Computed values

1. gaseous Fe(SiH3)(CO)2, name: dicarbonyl(silyl)iron: ωB97M-V//ωB97X-D3(BJ) (remark: not checked against measurements; a ground state's spin is unsure; spin-contaminated) electron affinity E(optimized neutral) − E(optimized anion) 1.89 eV
2. gaseous ZnH(OEt), name: ethoxohydridozinc: ωB97M-V//ωB97X-D3(BJ) (remark: not checked against measurements; the ion is at best metastable) electron affinity E(optimized neutral) − E(optimized anion) -0.10 eV, E(neutral) − E(anion) at the anion's equilibrium geometry 0.81 eV
3. gaseous GeH2MeCl, name: chloro(methyl)germane: r2SCAN-D4//ωB97X-D3(BJ) (remark: not checked against measurements; the ion is at best metastable; a dipole-bound anion wouldn't show in this basis) electron affinity E(optimized neutral) − E(optimized anion) 0.10 eV
4. gaseous Hf(NMe2)2, name: bis(dimethylamido)hafnium: ωB97M-V//ωB97X-D3(BJ) (remark: not checked against measurements; more diffuse functions might bind the anion more; the ion is at best metastable) electron affinity E(optimized neutral) − E(optimized anion) -0.09 eV, E(neutral) − E(anion) at the anion's equilibrium geometry 0.08 eV
5. gaseous HfF(NH3), name: amminefluorohafnium: PBE0-D3(BJ)//ωB97X-D3(BJ) (remark: not checked against measurements; a ground state's spin is unsure; more diffuse functions might bind the anion more) electron affinity E(optimized neutral) − E(optimized anion) 0.21 eV, E(neutral) − E(anion) at the anion's equilibrium geometry 0.22 eV
6. gaseous AlMe(StBu), name: (tert-butanethiolato)(methyl)aluminium: ωB97M-V//ωB97X-D3(BJ) (remark: not checked against measurements) electron affinity E(optimized neutral) − E(optimized anion) 1.49 eV
7. gaseous TiCl(OH)2, name: chlorodihydroxotitanium: B2GP-PLYP-D3(BJ)//ωB97X-D3(BJ) (remark: not checked against measurements; a ground state's spin is unsure) electron affinity E(optimized neutral) − E(optimized anion) 0.58 eV, E(neutral) − E(anion) at the anion's equilibrium geometry 1.18 eV
8. gaseous In(SiMe3), name: (trimethylsilyl)indium: ωB97M-V//ωB97X-D3(BJ) (remark: not checked against measurements) electron affinity E(optimized neutral) − E(optimized anion) 0.60 eV